YLuW<sub>2</sub>N<sub>6</sub> (C2/c) was studied in r²SCAN, where its formation enthalpy equals -1.22 eV atom⁻¹.
TaNb<sub>7</sub>N<sub>8</sub> (P-6m2) was studied in GGA-PBEsol, where its formation enthalpy equals -1.31 eV atom⁻¹.
Zn4SiGe3As8 (C2) was studied in SevenNet-l3i5 (machine-learned potential), where its formation enthalpy equals -0.15 eV atom⁻¹.
Within GGA-PBEsol, TiV<sub>5</sub>Pd<sub>3</sub> (Fmm2) is found to have a formation enthalpy of -0.10 eV atom⁻¹.
Within DFT-LDA, Ti<sub>4</sub>CuBi<sub>2</sub> (I4/mcm) (remark: doubtful: it includes the strain energy of another functional's geometry) is found to have a formation enthalpy of -0.20 eV atom⁻¹.
Within GGA-PBEsol, In<sub>5</sub>GaAl<sub>2</sub>N<sub>4</sub>P<sub>4</sub> (Pm) is found to have a formation enthalpy of -0.22 eV atom⁻¹.
Within optB86b-vdW, X1-Lu<sub>2</sub>SiO<sub>5</sub> (remark: doubtful: it includes the strain energy of another functional's geometry) is found to have a formation enthalpy of -3.53 eV atom⁻¹.
Zn<sub>3</sub>In<sub>2</sub>Se<sub>6</sub> (R3) was studied in PET-OMat-S+D3(BJ) (machine-learned potential), where its formation enthalpy equals -0.59 eV atom⁻¹.
K4H4SeS3 (P1) was studied in GGA-PBEsol, where its formation enthalpy equals -0.72 eV atom⁻¹.
NbCl<sub>3</sub>Br (C2/m) was studied in MACE-MPA-0+D3(BJ) (machine-learned potential), where its formation enthalpy equals -1.40 eV atom⁻¹.
Ba<sub>2</sub>RhNi<sub>2</sub> (R-3m) was studied in HSE (remark: doubtful: it includes the strain energy of another functional's geometry), where its formation enthalpy equals -0.12 eV atom⁻¹.
Within TM, triclinic AlGa6InSe4Te4 (P1) (remark: doubtful: it includes the strain energy of another functional's geometry) is found to have a formation enthalpy of -0.39 eV atom⁻¹.
AgInTeSe (P2<sub>1</sub>) was studied in GGA-PBEsol, where its formation enthalpy equals -0.25 eV atom⁻¹.
Within MACE-MPA-0 (machine-learned potential), Ti<sub>4</sub>Co<sub>3</sub>IrRh<sub>4</sub> (P2/c) is found to have a formation enthalpy of -0.53 eV atom⁻¹.
SrPd<sub>4</sub>Bi<sub>2</sub> (P4<sub>2</sub>/mnm) was studied in HSE (remark: doubtful: it includes the strain energy of another functional's geometry), where its formation enthalpy equals -0.60 eV atom⁻¹.
Within GGA-PBEsol, Ti<sub>4</sub>CdAg (Pmmn) is found to have a formation enthalpy of -0.08 eV atom⁻¹.
Within HSE, Zr<sub>2</sub>Ti<sub>2</sub>Nb<sub>2</sub>Ni<sub>9</sub> (P1) (remark: doubtful: it includes the strain energy of another functional's geometry) is found to have a formation enthalpy of -0.18 eV atom⁻¹.
MgPbSSe (P-6m2) was studied in GGA-PBEsol, where its formation enthalpy equals -0.88 eV atom⁻¹.
Within SOGGA, MgZr<sub>4</sub>Rh<sub>5</sub> (P4/mmm) (remark: doubtful: it includes the strain energy of another functional's geometry) is found to have a formation enthalpy of -0.71 eV atom⁻¹.
Within HSE, Cu2Sn2As3Sb (C2) (remark: doubtful: it includes the strain energy of another functional's geometry) is found to have a formation enthalpy of 0.01 eV atom⁻¹.
LaLuW<sub>2</sub>O<sub>8</sub> (C2) was studied in BEEF-vdW (remark: doubtful: it includes the strain energy of another functional's geometry), where its formation enthalpy equals -2.67 eV atom⁻¹.
Within DFT-LDA, NiB<sub>4</sub> (R-3m) (remark: doubtful: it includes the strain energy of another functional's geometry) is found to have a formation enthalpy of -0.06 eV atom⁻¹.
Pd3NiGe8 (C2) was studied in r²SCAN, where its formation enthalpy equals -0.13 eV atom⁻¹.
Within vdW-DF3-opt1, Al<sub>2</sub>InGaP<sub>3</sub>Sb (Amm2) is found to have a formation enthalpy of -0.36 eV atom⁻¹.
Within rev-vdW-DF2, HfZr<sub>4</sub>SSe<sub>9</sub> (Cm) is found to have a formation enthalpy of -1.40 eV atom⁻¹.
BaPbO<sub>2</sub> (Pmc2<sub>1</sub>) was studied in r2SCAN+D3(BJ), where its formation enthalpy equals -2.12 eV atom⁻¹.
Within SCAN+rVV10, Ti<sub>12</sub>Hf<sub>3</sub>In (Imm2) (remark: doubtful: it includes the strain energy of another functional's geometry) is found to have a formation enthalpy of -0.03 eV atom⁻¹.
SrMgSn (Pnma) was studied in MACE-MPA-0 (machine-learned potential), where its formation enthalpy equals -0.57 eV atom⁻¹.
Within DFT-LDA, KAu2AsO4 (I-42m) is found to have a formation enthalpy of -0.87 eV atom⁻¹.
FrLuS<sub>2</sub> (P6<sub>3</sub>/mmc) was studied in r2SCAN+SOC (remark: doubtful: it includes the strain energy of another functional's geometry), where its formation enthalpy equals -2.06 eV atom⁻¹.
TaVO<sub>5</sub> (P4/n) was studied in GGA-PBEsol, where its formation enthalpy equals -2.66 eV atom⁻¹.
CoCuInBi (Pmn2<sub>1</sub>) was studied in DFT-LDA, where its formation enthalpy equals 0.11 eV atom⁻¹.